DFT results

Li3OCl [Pm-3m], +0.75% biaxial strain in the (111) plane by PBEsol -> atomic volume 11.5 Å^3/atom
tetragonal WO₃ [P4/ncc] by PBE -> relative energy E_rel (reference: Pbcm structure) 5.02 meV per atom